First-principles data

We ran r2SCAN on Ni at the Σ11 (332)[1-10] symmetric tilt grain boundary in fcc Cu (substitutional at Cu site, 3.34 solute atoms/nm²) (remark: the solute's site lies off the boundary plane) and found that its shortest Ni-Cu distance is 2.39 Å, its shortest Ni-Ni distance is 2.53 Å, its Bader charge of the Ni solute is -0.07 e and its expansion normal to the boundary, relative to the clean one is -0.03 Å.